First-principles data

1. Sr₃Pd₄Si₂ in C2/m: DFT (r2SCAN) elastic constant (C46) -5.4 GPa
2. Sc2Mg2Ag2AuIn in P-4m2: DFT (r2SCAN) bulk modulus 81 GPa
3. Sr₃GeSe₄ in Pmn2₁: r2SCAN+rVV10 field gradient Vzz (Ge) 11.7 ×10²¹ V/m², field gradient's asymmetry (Ge) 0.41, quadrupole coupling size (Ge) 55.5 MHz, highest NQR line (Ge) 9.13 MHz
4. Li₃CoGa₃O₈ in R3̄m: r2SCAN+U formation energy -1.99 eV per atom
5. Fe₂RhPt in Cmmm: DFT (r2SCAN) states at the Fermi level per eV per atom of its element (Fe 3d) 0.59, states at the Fermi level per eV per atom of its element (Rh 4d) 0.41, states at the Fermi level per eV per atom of its element (Pt 5d) 0.25
6. La₂Ir₄BiSb₃ in P4̄m2, 193Ir Mössbauer spectrum: DFT (r2SCAN) mean isomer shift against Ir metal -0.67 mm/s
7. Na₂Y₂PaS₆ in C2/m: r2SCAN+rVV10 nearest neighbours (Pa–S) 2.72 Å, nearest neighbours (Y–S) 2.73 Å, nearest neighbours (Na–S) 2.90 Å
8. Sr₅Ga₂As₆ in Pbam: hybrid DFT (HSE06) calculated band gap 0.55 eV
9. YFe5 in F-43m: DFT (r2SCAN) interband ε2 (0.5 eV) 31, interband ε2 (0.75 eV) 48, interband ε2 (1 eV) 40, interband ε2 (1.25 eV) 40, interband ε2 (1.5 eV) 39, interband ε2 (2 eV) 27
10. RhPtSb in F4̄3m: DFT (r2SCAN) reflectance (450 nm) 38 %, reflectance (550 nm) 42 %, reflectance (633 nm) 56 %, reflectance (650 nm) 58 %
11. Sn₂SiS₄ in Cm: hybrid DFT (HSE06) calculated least direct gap 2.27 eV, calculated band gap with spin-orbit coupling 1.40 eV, calculated least direct gap with spin-orbit coupling 2.26 eV [experiment: Sn2SiS4 (monoclinic, P21/c): band gap 2.0 eV]
12. Ho₃Ag₄Sn₄ in Immm: DFT (r2SCAN) unscreened plasma energy of free electrons 3.05 eV, least unscreened plasma energy over polarisations 2.20 eV, lowest plasmon 12.80 eV, sunlight absorbed by an opaque piece 49 %, daylight through a 10 nm film 23 %, width of hyperbolic range 0.00 eV
13. Sc₂Rh₅Ga in Pbam: DFT (r2SCAN) electrons per atom (filled shells, Ga 4p) 2.3, band centre from the Fermi level (filled shells, Ga 4p) -3.22 eV
14. Ru₂RhGa₃ in Cmmm, 99Ru Mössbauer spectrum: DFT (r2SCAN) isomer shift against Ru metal (Ru) -0.62 mm/s, quadrupole coupling (Ru) -0.17 mm/s, field gradient Vzz (Ru) -2.15 ×10²¹ V/m², field gradient's asymmetry (Ru) 0.10
15. Mg₂Pt₃Al₉ in Cmcm: DFT (r2SCAN) absorption of a small sphere in water (400 to 700 nm) 10 μm²/μm³, absorption of a small sphere in water (700 to 1350 nm) 3.5 μm²/μm³
16. Rb₂PdICl₃ in Amm2: r2SCAN+rVV10 nearest neighbours (Pd–Cl) 2.32 Å, nearest neighbours (Pd–I) 2.60 Å, nearest neighbours (Rb–Cl) 3.30 Å
17. Tl₂HgUCl₆ in P1: r2SCAN+U shifted to the HSE06 gap refractive index at 589 nm (at 21° from a) 1.82, refractive index at 589 nm (at 10° from b) 1.84, refractive index at 589 nm (nearly perpendicular to the ab plane) 1.87
18. C16H11Cl2NOS in P-1: r2SCAN+rVV10 electron density of states mass 9.6 m_e, effective density of conduction states at 300 K 7.5e+20 per cm³, distance to the next conduction band 0.00 eV, hole mass 49 m_e, hole density of states mass 12 m_e, effective density of valence states at 300 K 1e+21 per cm³
19. MgZr₅N₆ in C2/m: DFT (r2SCAN) reflectance (450 nm) 16 %, reflectance (550 nm) 74 %, reflectance (633 nm) 82 %, reflectance (650 nm) 83 %
20. Co₂Ni₃ in I4/mmm: DFT (r2SCAN) shear modulus 95.5 GPa, Young's modulus 251 GPa, Poisson ratio 0.31, density 9.22 g/cm³, hydrostatic bulk modulus 223 GPa, universal anisotropy index 3.1 [experiment: Co0.4Ni0.6 (alloy, Fm-3m): Young's modulus 199.07 GPa (film, electrodeposited), density 9 g/cm³ (film, electrodeposited)]
21. CoRe2O8 in P-3m1: r2SCAN+U+rVV10 field gradient Vzz (Co) 10.3 ×10²¹ V/m², field gradient's asymmetry (Co) 0.00, quadrupole coupling size (Co) 105 MHz, highest NQR line (Co) 22.4 MHz, field gradient Vzz (Re) 3.27 ×10²¹ V/m², field gradient's asymmetry (Re) 0.00
22. PtTe₂Br in C2/m: r2SCAN+rVV10 unscreened plasma energy of free electrons 4.02 eV, least unscreened plasma energy over polarisations 3.51 eV, lowest plasmon 19.26 eV, sunlight absorbed by an opaque piece 49 %, daylight through a 10 nm film 20 %, width of hyperbolic range 0.00 eV
23. SrAuZnGa₂ in I4̄m2: DFT (r2SCAN) colour CIELAB (L*) 80, colour CIELAB (a*) -5, colour CIELAB (b*) 5, colour CIELAB (C*) 7
24. K₂Ag₂GeSe₄ in Fddd: r2SCAN+rVV10 mean Bader charge (K) 0.82 e, mean Bader charge (Ag) 0.26 e, mean Bader charge (Ge) 0.97 e, mean Bader charge (Se) -0.78 e
25. K₂Al(CO₃)(PO₄) in P2₁/m: r2SCAN shifted to the HSE06 gap refractive index at long wavelengths 1.53, electronic permittivity 2.33, refractive index at 589 nm 1.54, birefringence at long wavelengths 0.065, birefringence at 589 nm 0.068, Abbe number 80
26. K₂Ag₂SnTe₄ in Fmm2: r2SCAN+rVV10 calculated band gap 0.54 eV
27. SrYFe₂O₆ in Pmn2₁: r2SCAN+U electrons per atom (filled shells, Y 4d) 1.1, band centre from the Fermi level (filled shells, Y 4d) -3.49 eV, electrons per atom (filled shells, Fe 3d) 5.6, band centre from the Fermi level (filled shells, Fe 3d) -6.23 eV, electrons per atom (filled shells, O 2p) 5.1, band centre from the Fermi level (filled shells, O 2p) -3.02 eV
28. HfZr₃Rh₄ in P4/mmm: DFT (r2SCAN) mean Bader basin volume (Hf) 13.1 Å³, mean Bader basin volume (Zr) 13.6 Å³, mean Bader basin volume (Rh) 21.6 Å³
29. K₂Ni₃PdF₁₂ in R3̄m: hybrid DFT (HSE06) sizes of the largest moments within atomic spheres (Ni) 1.74 μB
30. MgFeSnF6 in C2: r2SCAN+U shifted to the HSE06 gap refractive index at long wavelengths 1.64, electronic permittivity 2.67, refractive index at 589 nm 1.67, birefringence at long wavelengths 0.008, birefringence at 589 nm 0.010, Abbe number 27
31. LiSn₂SbTe₄ in P2/m: r2SCAN+rVV10 formation energy -0.38 eV per atom
32. CaY2SnO6 in R-3: DFT (r2SCAN) volume 14.1 Å³ per atom